Calculated properties

Compound & Case & Theory & Remark & Piezoelectric constant d33 [pm/V] & Piezoelectric constant d31 [pm/V] & Piezoelectric constant d32 [pm/V] & Piezoelectric constant d15 [pm/V] & Piezoelectric constant d24 [pm/V] & Piezoelectric constant d33,f of a clamped film (along c) [pm/V] \\
\hline
La-doped polar orthorhombic Hf0.25Zr0.75O2 (Pca2₁) with La on 12.5% of cation sites and charge-compensating vacancies on 3.12% of O sites & stress-free, one quasi-random Zr21Hf7La4O62 cell, single domain, axis 1 the long one and 3 along the polarization as counted from fluorite & DFT (r2SCAN) & not checked against measurements; the polar phase is strongly distorted & -0.6 & -1.4 & -1.6 & 0.1 & 9.6 & -1.56 \\